{"formula": "AlCu3La2O6", "sg": "C2/m, No. 12", "xc": "r2SCAN", "average bond length from Al to its 6 closest atoms [angstrom]": 1.951, "average bond length from La to its 6 closest atoms [angstrom]": 2.437}